{"compound": "CaGeN", "space_group": "P4/nmm", "method": "r2SCAN", "remark": "metallic, and in good metals electrons carry most of the heat", "Wiedemann–Franz estimate of κe at T = 300 K [W/m·K]": 34, "K/μ": 1.57, "longitudinal speed of sound [km s⁻¹]": 6.10, "transverse sound velocity [km s⁻¹]": 3.58, "vm [km s⁻¹]": 3.97, "T_Debye [K]": 470, "lower limit of lattice thermal conductivity [W/m·K]": 1.2}
{"compound": "LaY2Cu2Al7", "space_group": "R-3m", "method": "r2SCAN", "remark": "metallic, and in good metals electrons carry most of the heat", "Wiedemann–Franz estimate of κe at T = 300 K [W/m·K]": 31, "K/μ": 1.34, "longitudinal speed of sound [km s⁻¹]": 6.28, "transverse sound velocity [km s⁻¹]": 3.84, "vm [km s⁻¹]": 4.24, "T_Debye [K]": 475, "lower limit of lattice thermal conductivity [W/m·K]": 1.1}
{"compound": "LaYInGa", "space_group": "P4mm", "method": "r2SCAN", "remark": "metallic, and in good metals electrons carry most of the heat", "Wiedemann–Franz estimate of κe at T = 300 K [W/m·K]": 14, "K/μ": 2.12, "longitudinal speed of sound [km s⁻¹]": 3.87, "transverse sound velocity [km s⁻¹]": 2.08, "vm [km s⁻¹]": 2.33, "T_Debye [K]": 232, "lower limit of lattice thermal conductivity [W/m·K]": 0.50}
{"compound": "Sc2GaSi2", "space_group": "P4/mbm", "method": "r2SCAN", "remark": "metallic, and in good metals electrons carry most of the heat", "Wiedemann–Franz estimate of κe at T = 300 K [W/m·K]": 28, "K/μ": 1.51, "longitudinal speed of sound [km s⁻¹]": 6.69, "transverse sound velocity [km s⁻¹]": 3.96, "vm [km s⁻¹]": 4.39, "T_Debye [K]": 505, "lower limit of lattice thermal conductivity [W/m·K]": 1.2}